Calculated properties

formula	functional	remark	result
[1-100]-tilt (11-23) symmetric grain boundary in hexagonal close-packed zirconium	RPBE	the same calculation in r2SCAN missed its lab check; a lower structure may exist; may depend on the cell's size; the boundary is a wide layer	excess energy of the grain boundary per unit area 0.671 J/m^2
the Σ3 (11-1)/(-1-15)[1-10] asymmetric tilt grain boundary in bcc Nb	RPBE	the same calculation in r2SCAN missed its lab check	excess energy of the grain boundary per unit area 0.493 J/m^2
asymmetric 22.6° grain boundary (13 -11 3)/(7 13 -9) (Σ13) in CsCl-type RuAl	PBEsol	not checked against measurements	excess energy of the grain boundary per unit area 1.55 J/m^2
Σ19 symmetric tilt boundary with boundary plane (116) and tilt axis [1-10] in CsCl-type NiAl	r²SCAN	not checked against measurements	excess energy of the grain boundary per unit area 1.152 J/m^2; interfacial excess volume per unit area 0.29 Å
Σ61 (954)[-111] symmetric tilt grain boundary in fcc Al	RPBE	the same calculation in r2SCAN missed its lab check	excess energy of the grain boundary per unit area 0.466 J/m^2
Σ49 (853)[-111] symmetric tilt grain boundary in diamond-cubic Si	r²SCAN	not checked against measurements; a lower structure may exist; may depend on the cell's size	excess energy of the grain boundary per unit area 0.892 J/m^2; interfacial excess volume per unit area 0.10 Å
Σ49 (9-14)[11-2] symmetric tilt grain boundary in bcc W	RPBE	the same calculation in r2SCAN missed its lab check	excess energy of the grain boundary per unit area 2.668 J/m^2
asymmetric 19° intergranular boundary (5 2 -7 -16)/(1 5 -6 -17) in Ru (hcp)	PBEsol	not checked against measurements	excess energy of the grain boundary per unit area 2.32 J/m^2
Σ = 51 (551) STGB (tilt axis [1-10]) in fcc-Rh	PBEsol	the same calculation in r2SCAN missed its lab check	excess energy of the grain boundary per unit area 1.466 J/m^2
Σ = 51 (117) STGB (tilt axis [1-10]) in fcc-Au	PBEsol	the same calculation in r2SCAN missed its lab check	excess energy of the grain boundary per unit area 0.459 J/m^2
Σ99 (557)[1-10] symmetric tilt grain boundary in fcc Ir	r²SCAN	this method missed its lab check; a lower structure may exist	excess energy of the grain boundary per unit area 1.514 J/m^2; excess volume per unit interface area 0.25 Å
(311) TB in β-Sn	PBEsol	the same calculation in r2SCAN missed its lab check; may depend on the cell's size; the boundary is a wide layer	excess energy of the grain boundary per unit area 0.339 J/m^2
Σ5 (430)/(100)[001] asymmetric tilt grain boundary in diamond-cubic C	HSE06	not checked against measurements	excess energy of the grain boundary per unit area 3.024 J/m^2
Σ35 (513)[11-2] symmetric tilt grain boundary in rock-salt TiN	r²SCAN	not checked against measurements	excess energy of the grain boundary per unit area 2.518 J/m^2; excess volume per unit interface area 0.58 Å
twin boundary on the (201) plane of β-Ga2O3	PBEsol	not checked against measurements; may depend on the cell's size	excess energy of the grain boundary per unit area 1.013 J/m^2
asymmetric tilt boundary between (-6 6 5) and (-7 7 1) planes of two fcc Cu grains rotated by 24.7° about [110]	r²SCAN	not checked against measurements; a lower structure may exist; may depend on the cell's size	excess energy of the grain boundary per unit area 0.87 J/m^2